First-principles data

r2SCAN meta-GGA predicts that TiSn(BO₃)₂ (R3̄, #148) has an electron effective mass in the ab plane of 4.3 m0 and an electron effective mass along the c axis of 5.7 m0.

r2SCAN+rVV10 predicts that BeCl₂·4H₂O (P2₁/c, #14) has an effective mass of electrons at an angle of 2° to [101] of 0.46 m0 and an effective electron mass m*_e (⊥ to that direction) of 0.48 m0.

r2SCAN+U gives Mn(SO₄)F (C2/c, #15) an electron effective mass along [101̄] of 0.29 m0, an electron effective mass along [101] of 1.4 m0 and an electron m* (∥ b) of 29 m0.

r2SCAN+rVV10 gives CdSbAt (P2₁/m, #11) an electron m* (∥ b) of 0.097 m0, an effective electron mass at 13° to the ab-plane normal of 0.18 m0 and a m_e* at 13° from a of 0.43 m0.

r2SCAN meta-GGA predicts that CsRb₂Au₃ (P4/mmm, #123) has an electron effective mass in the ab plane of 0.23 m0 and an electron effective mass along the c axis of 0.41 m0.

r2SCAN+rVV10 gives C₃₄H₃₀N₄S₂ (P1̄, #2) a m_e* at 12° from the (100) plane normal of 1.1 m0 and an electron effective mass at 12° from the b axis of 4.9 m0.

r2SCAN+rVV10 predicts that K₂UNp₂S₆ (C2/m, #12) has an electron effective mass along a of 1.6 m0, an electron m* (∥ b) of 2.4 m0 and an effective mass of electrons along the ab-plane normal of 38 m0.

r2SCAN+rVV10 gives Zr(NH₃)F₄ (P1̄, #2) an effective mass of electrons at an angle of 6° to [110] of 3.4 m0 and an effective mass of electrons at an angle of 11° to [11̄0] of 5.8 m0.

r2SCAN meta-GGA gives Rb₃TlPu₂O₉ (P3̄m1, #164) an electron effective mass in the ab plane of 2.7 m0.

r2SCAN meta-GGA predicts that PtScF₆ (P1̄, #2) has an effective mass of electrons at an angle of 4° to [101] of 2.2 m0, an effective mass of electrons at an angle of 10° to [101̄] of 3.7 m0 and an effective electron mass at 4° to the b* axis of 28 m0.

r2SCAN meta-GGA gives Ag2HgGeS4 (I-42m) an electron effective mass in the ab plane of 0.12 m0 and an electron effective mass along the c axis of 0.17 m0.

r2SCAN meta-GGA gives GaNbF₆ (P312, #149) an electron effective mass in the ab plane of 15 m0 and an electron effective mass along the c axis of 7.1 m0.

r2SCAN+U predicts that Na₃Cr(BO₃)(PO₄) (P2₁/m, #11) has an electron m* (∥ b) of 1.4 m0.

r2SCAN+U gives BaTi₃(BO₃)₄ (C2, #5) an electron m* (∥ b) of 43 m0 and a m_e* at 3° from a of 44 m0.

r2SCAN+rVV10 gives Rb₃AgS₂ (Ibam, #72) an electron effective mass along a of 0.40 m0, an electron m* (∥ b) of 0.47 m0 and an electron effective mass along the c axis of 0.52 m0.

r2SCAN meta-GGA predicts that TlBa2TaO6 (I4/m) has an electron effective mass in the ab plane of 0.36 m0 and an electron effective mass along the c axis of 0.37 m0.

r2SCAN+rVV10 predicts that C8H14INO2Si (P21) has an effective electron mass at 4° to the ab-plane normal of 13 m0, an electron m* (∥ b) of 20 m0 and a m_e* at 4° from a of 22 m0.

r2SCAN meta-GGA gives RbLi₇Si₂O₈ (C2/m, #12) an effective electron mass at 13° to the ab-plane normal of 0.56 m0, a m_e* at 13° from a of 0.58 m0 and an electron m* (∥ b) of 0.60 m0.

r2SCAN+rVV10 gives La₄N₂SeS₂ (C2/m, #12) an electron m* (∥ b) of 0.45 m0, an electron effective mass along the c axis of 0.83 m0 and an electron effective mass perpendicular to the bc plane of 11 m0.

r2SCAN meta-GGA predicts that Rb₄OsO₄ (C2/m, #12) has a m_e* at 5° from a of 8.3 m0, an electron m* (∥ b) of 9.3 m0 and an effective electron mass at 5° to the ab-plane normal of 39 m0.

r2SCAN+U gives Mg₂MnWO₆ (P2₁/c, #14) an effective mass of electrons at an angle of 10° to [101̄] of 1.7 m0, an effective mass of electrons at an angle of 27° to [101] of 1.9 m0 and an electron m* (∥ b) of 2.6 m0.

r2SCAN meta-GGA gives Pu₂P₃N₇ (P2₁2₁2, #18) an electron m* (∥ b) of 6.6 m0, an electron effective mass along the c axis of 11 m0 and an electron effective mass along a of 42 m0.

r2SCAN+rVV10 gives C₁₄H₁₈O₃ (P2₁, #4) an electron m* (∥ b) of 5.1 m0, a m_e* at 6° from the (100) plane normal of 14 m0 and an electron effective mass in a direction tilted 6 degrees from the c axis of 39 m0.

r2SCAN+rVV10 gives C₁₀H₂₁ClN₂O (P2₁, #4) an electron effective mass along a of 2.1 m0 and an electron m* (∥ b) of 49 m0.